Simulation summary

Calculations on CaCdPH (11-20) (space group P6_3mc, hexagonal) (film thickness 4.2 Å) with r2SCAN+D3(BJ)-ATM yield an ionisation energy of 4.85 eV.
Calculations on K3NbO2S2 (space group Fmm2, orthorhombic) with PBEsol yield a K_0 of 16 GPa.
Calculations on MgPd2Ag6 (001) (space group C2/m, monoclinic) (film thickness 6.0 Å) with r²SCAN yield a WF of 4.31 eV.
With LDA, we obtain for Ca3Mg6SbP2As3 (space group P31m, trigonal) an electron band mass of 0.35 m_0.
With BEEF-vdW, we obtain for Bi3Sb3S4Te5 (space group P1) an electron band mass of 0.20 m_0.
Calculations on ordered AlP0.2Sb0.8 (100) (space group I-4, tetragonal) (film thickness 9.5 Å) with PBEsol yield a ⟨d_NN⟩ of 2.540 Å, a slab thickness between the outermost nuclei of 8.544 Å and a minimum distance between any two atoms of 2.379 Å.
Calculations on ordered Zr1.5Ti1.5Ir (space group R32, rhombohedral) with r²SCAN yield a formation energy of -0.51 eV/atom.
With HSE06, we obtain for a neutral vacant Te site (Va_{Te}) (site 1 of 2) in La8Ge3AsTe4 (space group R-3m, rhombohedral) (32-atom supercell) an average DOS within approximately ±0.4 eV of the Fermi level of 0.309 states/eV per atom.